Calculated properties

r²SCAN+D3(BJ) gives a sheet of Hf3TiTe8 (space group R-3m) (2-layer slab) (remark: doubtful) an average DOS within approximately ±0.2 eV of the Fermi level of 0.205 states/eV per atom. PET-OMat-S (machine-learned potential) gives NiPdSn8 (space group C222) a transverse elastic wave velocity in the polycrystal of 1.600 km s⁻¹ and a Debye characteristic temperature from elastic data of 184.4 K. r²SCAN+D3(BJ)-ATM predicts that Cu9Zn2Ge (space group P4/mmm) has an average DOS within approximately ±0.4 eV of the Fermi level of 0.275 states/eV per atom. HSE06 hybrid DFT gives the (010) surface of MgLa2IrO6 (space group P21/c) (d_slab = 11.2 Å) a largest local spin magnetic moment μ_spin of 0.556 μ_B. HSE06 hybrid DFT predicts that a neutral Ir-site vacancy (V_Ir) in Ti2Ir2In (space group P4/mbm) (40 atoms per supercell, pure elements as reference) (remark: doubtful: it includes the strain energy of another functional's geometry) has a ΔEf of 2.67 eV. r2SCAN meta-GGA predicts that a neutral Sb-site vacancy (V_Sb) in Zr5Sb3Se (space group P63/mcm) (supercell size: 36 atoms) has an average DOS within approximately ±0.4 eV of the Fermi level of 0.581 states/eV per atom. DFT (PBEsol) predicts that BaLaAs (space group Fmmm) (remark: doubtful: it relaxed to a cell whose proportions differ from the given one's by over 8%) has an atomic volume of 31.7 Å3/atom. DFT-LDA predicts that a neutral Cu interstitial (Cu_i) in Ge5Si2C (space group Cmm2) (supercell size: 32 atoms) has an average DOS within approximately ±0.4 eV of the Fermi level of 0.213 states/eV per atom. DFT-LDA gives a neutral Al-site vacancy (V_Al) (site 1 of 4) in Al4PSb3 (space group R3m) (32 atoms per supercell, pure elements as reference) (remark: doubtful) a ΔEf of 2.31 eV. HSE06 hybrid DFT gives the (010) surface of dicalcium manganate (Ca2MnO4) (space group Pbam) (d_slab = 4.6 Å) a surface energy per unit area of 1.71 J/m^2. DFT (PBEsol) predicts that AgCu2PSe4 (space group I-42m) has a bulk modulus B of 70 GPa. DFT (PBEsol) predicts that Ir2Rh (space group P-3m1) has an atomic volume of 13.9 Å3/atom. PBEsol+DMFT predicts that substitutional Ru on the Ga site (Ru_Ga) in 3R-copper gallium oxide (25% Ru substitution) has a long-time d-shell moment in the paramagnet (maximum over sites) of 0.927 μ_B and a largest instantaneous d-electron local moment of 1.349 μ_B. SevenNet-0 (machine-learned potential) gives a neutral Cu interstitial (Cu_i) in SrSnP2O8 (space group P-3) (36 atoms per supercell, pure elements as reference) a ΔEf of 2.03 eV. r2SCAN meta-GGA predicts that PtNi2 (space group C2/m) has a unit-cell edge length a of 8.097 angstrom, a lattice parameter b of 3.696 angstrom, a c of 5.171 angstrom, a D_calc of 14.04 g/cc, an average nearest-neighbor distance of 2.543 angstrom and a conventional unit-cell parameter β of 107.1 °. DFT (PBEsol) gives Ag2InSe2S (space group Cc) an average DOS within approximately ±0.4 eV of the Fermi level of 0.491 states/eV per atom, a GH of 10.23 GPa, a Young's modulus E in the Hill approximation of 29.03 GPa, a ν_VRH of 0.418, a vL (polycrystal) of 3.578 km s⁻¹ and a transverse elastic wave velocity in the polycrystal of 1.339 km s⁻¹. r2SCAN meta-GGA predicts that substitutional P on the Te site (P_Te) (site 1 of 3) in Y3GeTe2 (space group C2/m) (1 in every 12 substituted) has a unit-cell edge length a of 7.390 angstrom, a lattice parameter b of 12.79 angstrom, a c of 7.505 angstrom, a mean dopant–neighbour distance over the 6 closest atoms of 2.864 angstrom and a relative change in volume per atom of -1.318 %. DFT (PBEsol) gives a neutral Sc-on-Ga antisite defect (Sc_Ga) in ScAgGa (space group P31m) (27 atoms per supercell, pure elements as reference) a ΔEf of 0.56 eV. HSEsol gives HfZr3N2 (space group Amm2) a calculated VBM–CBM gap of 0.00 eV. DFT (PBEsol) gives TaIr7 (space group Fm-3m) an average DOS within approximately ±0.4 eV of the Fermi level of 0.736 states/eV per atom. HSE06 hybrid DFT predicts that the (110) surface of WFePt2 (space group P4/mmm) (d_slab = 7.7 Å) has an electron work function of 4.77 eV. r2SCAN meta-GGA gives Ta3VPt12 (space group Fmm2) an average DOS within approximately ±0.4 eV of the Fermi level of 0.599 states/eV per atom and an enthalpy of mixing ΔH_mix from the Pmmn end members VPt3 and TaPt3 of 3.699 meV atom⁻¹. DFT (PBEsol) gives the (100) surface of NbMn4P2 (space group P42/mnm) (d_slab = 16.7 Å) (remark: doubtful) an average DOS within approximately ±0.2 eV of the Fermi level of 0.838 states/eV per atom, a spin polarization around the Fermi energy of -3.45 % and a largest local spin magnetic moment μ_spin of 3.185 μ_B. As measured, Al (Fm-3m) has a mean surface energy of 1.08 J/m² (solid at melting point). mBEEF gives the (001) surface of aluminum (Al) (space group P4132) (d_slab = 10.4 Å) (remark: doubtful: it includes the strain energy of another functional's geometry) a surface energy per unit area of 0.93 J/m^2. PBEsol+D3 gives a neutral In-site vacancy (V_In) (site 1 of 2) in In3Ga5Sb8 (space group P-4m2) (32 atoms per supercell, pure elements as reference) (remark: doubtful: it includes the strain energy of another functional's geometry) a ΔEf of 1.74 eV. DFT (PBEsol) predicts that substitutional Pt on the Ta site (Pt_Ta) in tantalum(V) oxide (Ta2O5) (space group Pmmn) (12.5% Pt substitution) (remark: doubtful) has a net spin magnetisation per cell of 0.375 μ_B and a largest local spin magnetic moment μ_spin of 0.106 μ_B. r2SCAN meta-GGA gives a neutral Cr self-interstitial (Cr_i) in MoCrC (space group P3m1) (supercell size: 27 atoms) an average DOS within approximately ±0.4 eV of the Fermi level of 0.712 states/eV per atom. HISS gives SiGeS2 (space group Cm) (remark: doubtful: it includes the strain energy of another functional's geometry) an enthalpy of mixing ΔH_mix from the Cmc21 end members SiS and GeS of 9.121 meV atom⁻¹. B1WC gives a neutral O-site vacancy (v_O) (next to 2 Ti and 2 V) in V4HfTiO10 (space group Amm2) (supercell size: 48 atoms) a calculated max. energy gap near EF of 1.586 eV, a calculated HOMO-LUMO gap of 1.586 eV, a net spin magnetisation per cell of 24 μ_B and a largest local spin magnetic moment μ_spin of 1.848 μ_B. r2SCAN meta-GGA gives a sheet of Mg2MnCl6 (space group C2/m) (1 layer) a conduction-band effective mass of 1.58 mₑ. HSEsol gives the (010) surface of RbAg2Cl3 (space group Immm) (d_slab = 8.2 Å) an ionization energy of 6.68 eV. r2SCAN meta-GGA predicts that the (101) surface of Co4Pt3 (space group I4/mmm) (d_slab = 7.9 Å) has an electron work function of 4.83 eV.